OFR2 gives La6AlInC2 (Fm-3m) a ΔH_f of -0.4 eV per atom.